Within DFT (r2SCAN), a Zn atom (bonded to 4 O; 3.92 Å from the defect) at an O vacancy holding one H (charge -1; as H on metal; the missing O was bonded to 1 In, 1 Ga and 1 Zn; nearest metals In at 1.7 Å, In at 2.0 Å, In at 2.3 Å, Zn at 2.3 Å and Zn at 3.7 Å) in amorphous oxide with a metal composition of In:Ga:Zn = 5:1:6 (remark: not checked against measurements; a learned potential made the glass; the structure isn't a minimum in HSE06; metals trap two of the electrons, and in HSE06 such forms are almost never as stable as charge +1; without the cell's charged background, about 0.2 eV higher per unit of positive charge; with the core hole its sign may differ) is found to have an initial-state zinc 1s core-electron binding energy minus its mean value in the film without defects of 0.04 eV and a ΔEB(Zn 1s, initial state) with respect to the same site in the defect-free cell of -0.07 eV.